r2SCAN+rVV10 run on triclinic KAg2HfCl8 (space group P-1) finished: principal component of the electric field gradient at the hafnium site = -9.47 ×10²¹ V/m², asymmetry parameter of the electric field gradient at Hf = 0.36, size of the Hf NMR quadrupolar coupling CQ = 772 MHz, highest Hf NQR frequency = 163 MHz
r2SCAN+rVV10 run on hexagonal K5AuAs2 (space group P63/mmc) finished: n(As 4p) per atom summed over filled states = 4.6, band center ε_4p − E_VBM of occupied As states = -1.02 eV
r2SCAN+U run on monoclinic La2NiGeO6 (space group C2/m) finished: principal component of the electric field gradient at the lanthanum site = -9.85 ×10²¹ V/m², asymmetry parameter of the electric field gradient at La = 0.74, size of the La NMR quadrupolar coupling CQ = 49.1 MHz, highest La NQR frequency = 9.90 MHz, principal component of the electric field gradient at the nickel site = 0.157 ×10²¹ V/m², asymmetry parameter of the electric field gradient at Ni = 0.11
r2SCAN meta-GGA run on La8Zn2Al (space group C2/m) finished: Fermi-level DOS projected onto La 5d orbitals (per eV per La atom) = 0.95, Fermi-level DOS projected onto La 4f orbitals (per eV per La atom) = 0.12, Fermi-level DOS projected onto Zn 3d orbitals (per eV per Zn atom) = 0.011, Fermi-level DOS projected onto Al 3p orbitals (per eV per Al atom) = 0.51
r2SCAN meta-GGA run on tetragonal CeMnSi (space group P4/nmm) finished: shear modulus = 48.3 GPa, Young's modulus of elasticity = 115 GPa, lateral contraction ratio ν = 0.19, ρ_calc = 5.88 g/cm³, B = 61.3 GPa, universal anisotropy index A^U = 0.32
r2SCAN+rVV10 run on monoclinic Tl2PuSbSe4 (space group P2/m) finished: hull distance = 6 meV/atom, cohesive energy Ec = 3.64 eV per atom, ρ_calc = 7.77 g/cm³, ΔEf with SOC = -0.838 eV per atom
r2SCAN meta-GGA run on tetragonal Hf4CrZn3 (space group P4/mmm) finished: colour parameter L* = 78, color coordinate a* = 0.00, b* (CIELAB color) = 2, chroma C* = 2
r2SCAN+rVV10 run on triclinic BaAg2NpBr8 (space group P-1) finished: mean atomic volume = 32.5 Å^3/atom
r2SCAN+rVV10 run on orthorhombic C10H4ClNO2S2 (space group Pnma) finished: calculated bandgap = 1.16 eV
r2SCAN meta-GGA run on Y2Au4Ga3Ge (space group P-4m2) finished: ε2^inter(0.5 eV) = 45, ε2^inter(0.75 eV) = 35, ε2^inter(1 eV) = 22, ε2^inter(1.25 eV) = 19, ε2^inter(1.5 eV) = 21, ε2^inter(2 eV) = 15
r2SCAN meta-GGA run on NaH3As2O7 (space group C2/m) finished: mean Na Bader volume = 8.4 Å^3, mean H Bader volume = 1.8 Å^3, mean As Bader volume = 6.8 Å^3, mean O Bader volume = 16.6 Å^3
r2SCAN meta-GGA run on monoclinic La3NiRh (space group C2/m) finished: n(La 5d) per atom summed over filled states = 2.1, centre of gravity of the occupied La 5d states with respect to the Fermi energy = -1.87 eV, n(La 4f) per atom summed over filled states = 0.2, centre of gravity of the occupied La 4f states with respect to the Fermi energy = -1.87 eV, n(Ni 3d) per atom summed over filled states = 8.9, centre of gravity of the occupied Ni 3d states with respect to the Fermi energy = -1.90 eV